r2SCAN on r2SCAN+rVV10 geometries gives the reaction Si-C + H2 → Si-H + H-C of one molecule with one Si-C bond in H-free amorphous silicon oxycarbide with 9 at.% C (Si₄₂C₁₀O₆₄ model) (local environment of one typical 1.89 Å bond: 3 O and 1 C around the attacked Si, 4 Si around the leaving C, whose remaining bonds make 107°, 114° and 117° with that bond) (remark: barely checked against measurements; the glass is a bond-switching model; other bonds change too; probably about 0.2 eV too low, to judge by coupled cluster on molecules) a ΔE‡ (relative to the separated gas molecule and glass) of 3.22 eV and a transition-state energy above the molecule's lowest state beside the bond of 3.26 eV. r2SCAN+rVV10 gives wurtzite Al₀.₈₃Sc₀.₁₇N doped with 2.08% Lu on the cation sites (cell and ions relaxed to zero stress, single Al₃₉Sc₈LuN₄₈ SQS cell) an ECN(N) of 3.9 and an average first-shell bond length of N of 1.920 Å. HSE06 gives interstitial Si in beta-Si3N4 (space group P63/m) (charge -3, spin 1/2, about C3h symmetry, nucleus: Si with 4 N at 1.81 to 1.94 Å and 1 Si at 2.34 Å, 2.34 Å from the atom with the most spin, mean of 3 alike) (remark: the isotropic part lacks core polarization) a ²⁹Si HFC A_xx (principal value of smallest magnitude) of 29.3 MHz, a ²⁹Si principal hyperfine coupling constant (intermediate in magnitude) of 29.3 MHz and a ²⁹Si HF tensor principal value A_ii (largest in magnitude) of 34.2 MHz. r2SCAN with HSE06 band edges gives Mo on Zr's site in ZrO2 (space group P42/nmc) (remark: less sure for a partly filled d or f shell; a charge may not be stable; the host's gap may be too narrow) an E(0/1-) - E_VBM of 5.10 eV, an E_CBM - E(0/1-) of 0.61 eV, an E(1-/2-) - E_VBM of 5.26 eV and an E_CBM - E(1-/2-) of 0.45 eV.